First-principles data

Fe3Se4S2 (Pm) by r2SCAN → electron effective mass 2.20 electron masses
Ho2HgO4 (holmium mercury oxide) (C2/m) by r2SCAN → electron effective mass 1.20 electron masses
Rb2CdThO4 (rubidium cadmium thorium oxide) (P2/m) by r2SCAN → electron effective mass 0.38 electron masses
FrBiS2 (francium bismuth sulfide) (R-3m) by r2SCAN+rVV10 → electron effective mass 0.27 electron masses
NaCa2EuF8 (sodium calcium europium fluoride) (I4/mmm) by r2SCAN → electron effective mass 47.00 electron masses
C3H6N10O2 (Pc) by r2SCAN+rVV10 → electron effective mass 21.00 electron masses
K4Nb8SiO18(PO4)4 (P-4m2) by r2SCAN → electron effective mass 7.20 electron masses
Pu2OBr3 (C2/m) by r2SCAN+rVV10 → electron effective mass 31.00 electron masses